In the lab, AlAs (F-43m) shows an electronic permittivity of 8.16 (sphalerite, extrapolated to high frequency) and a refractive index of 3.2 (sphalerite, at 540 nm). Calculations on B3 AlAs with PBEsol yield a relative permittivity εr (electronic contribution, averaged over directions) of 9.547, an isotropically averaged refractive index n(λ → ∞) of 3.090 and a birefringence (ne − no) of 0.000.
With HSE06, we obtain for monoclinic magnesium zinc titanium oxide (MgZnTiO₄) in Cm, #8 a calculated energy band gap of 4.1 eV.
Calculations on MgCd2Hg2S5 in R3m with PET-OMat-S+D3(BJ) (machine-learned potential) yield a K0 of 57 GPa.
Calculations on cubic mercury tin sulfide (Hg₃SnS₄) in Pm3̄m, #221 with PBEsol (remark: doubtful) yield a formation energy per atom of -0.2 eV atom⁻¹.